Computed values

Task: estimate the MACE-MPA-0 (machine-learned potential) result for monoclinic HgSnTe₄Zn₂ in C2/m.
Answer: formation energy -0.20 eV atom⁻¹

Q: What does MACE-MPA-0 (machine-learned potential) give for Ti7In4 in R-3m?
A: The formation energy is -0.06 eV atom⁻¹.

Task: estimate the r2SCAN result for tetragonal CoSmSn in P4/nmm (remark: doubtful: it includes the strain energy of another functional's geometry).
Answer: formation energy -0.37 eV atom⁻¹

Q: What does TPSS give for triclinic CaGeO₇SiZr in P1 (remark: doubtful: it includes the strain energy of another functional's geometry)?
A: The formation energy is -2.80 eV atom⁻¹.

Q: What does optPBE-vdW give for orthorhombic Co₅Ni₃Pt₂ in Amm2 (remark: doubtful: it includes the strain energy of another functional's geometry)?
A: The formation energy is 0.01 eV atom⁻¹.

Task: estimate the HSE06 result for Ga3B3P2Sb4 in Cm (remark: doubtful: it includes the strain energy of another functional's geometry).
Answer: formation energy 0.02 eV atom⁻¹

Q: What does LDA give for rhombohedral PtSnTe₆Ti in R3 (remark: doubtful: it includes the strain energy of another functional's geometry)?
A: The formation energy is -0.31 eV atom⁻¹.

Task: estimate the LDA result for rhombohedral MgPbSSe in R3m.
Answer: formation energy -0.95 eV atom⁻¹

Task: estimate the PBEsol result for trigonal AgCuNi₈Sn₂ in P3m1.
Answer: formation energy 0.01 eV atom⁻¹

Q: What does HSE06 give for orthorhombic Au₃In in Pmmn?
A: The formation energy is -0.15 eV atom⁻¹.

Q: What does PBEsol give for a sheet of WReO6?
A: The formation energy is -1.78 eV atom⁻¹.

Q: What does r2SCAN+D3(BJ) give for monoclinic C₁₄H₁₀N₂ in P2₁/c?
A: The formation energy is -0.04 eV atom⁻¹.

Task: estimate the LDA result for monoclinic HfS₂Se₂Sn in C2/m.
Answer: formation energy -0.89 eV atom⁻¹

Q: What does rMS-RPBEl give for InAl2C in P63/mmc?
A: The formation energy is -0.02 eV atom⁻¹.

Q: What does MACE-MPA-0 (machine-learned potential) give for orthorhombic Al₅Co₃GeRu₃ in Cmm2?
A: The formation energy is -0.57 eV atom⁻¹.

Q: What does LDA give for orthorhombic MoNiRu₅Ti in Pmm2?
A: The formation energy is -0.10 eV atom⁻¹.

Task: estimate the PET-OMat-S (machine-learned potential) result for rhombohedral AlH₆Rh in R3̄m.
Answer: formation energy 0.23 eV atom⁻¹

Task: estimate the r2SCAN result for HgScAu in P-62m.
Answer: formation energy -0.59 eV atom⁻¹

Task: estimate the LAK result for tetragonal CrO₆Sr₂Ta in P4/mbm (ferromagnetic) (remark: doubtful: it includes the strain energy of another functional's geometry).
Answer: formation energy -3.18 eV atom⁻¹

Task: estimate the WC result for Cs2NaZnF6 in Fm-3m.
Answer: formation energy -2.53 eV atom⁻¹

Q: What does r2SCAN give for cubic CoCuIrNb in F4̄3m?
A: The formation energy is -0.17 eV atom⁻¹.

Q: What does MACE-MPA-0 (machine-learned potential) give for orthorhombic CrTiV in Imma?
A: The formation energy is 0.20 eV atom⁻¹.

Task: estimate the r2SCAN result for Sr2OsRhO6 in R-3.
Answer: formation energy -1.99 eV atom⁻¹

Q: What does BLYP give for tetragonal Al₆CoCuPt in P4mm (remark: doubtful: it includes the strain energy of another functional's geometry)?
A: The formation energy is -0.45 eV atom⁻¹.

Task: estimate the rev-vdW-DF2 result for LiGeBiSe3 in P3m1.
Answer: formation energy -0.59 eV atom⁻¹

Q: What does LDA give for monoclinic AgAu₆In₂ in C2/m (remark: doubtful: it includes the strain energy of another functional's geometry)?
A: The formation energy is -0.11 eV atom⁻¹.

Q: What does BLYP give for monoclinic ordered CdS₀.₇₅Te₀.₂₅ in C2/m (remark: doubtful: it includes the strain energy of another functional's geometry)?
A: The formation energy is -0.45 eV atom⁻¹.

Q: What does PBEsol give for tetragonal LaOScTe₂ in P4/nmm?
A: The formation energy is -2.09 eV atom⁻¹.

Q: What does SCAN give for tetragonal AsY₂ in P4/nmm (remark: doubtful: it includes the strain energy of another functional's geometry)?
A: The formation energy is -1.06 eV atom⁻¹.

Q: What does HSE06 give for monoclinic Co₂Nb₃Si₄V in C2?
A: The formation energy is -0.58 eV atom⁻¹.

Q: What does PET-OMat-S (machine-learned potential) give for orthorhombic CuMgSe₂ in Cmc2₁?
A: The formation energy is -0.54 eV atom⁻¹.

Q: What does MACE-MPA-0 (machine-learned potential) give for trigonal AgNiPd₂Sn₂ in P3m1?
A: The formation energy is -0.30 eV atom⁻¹.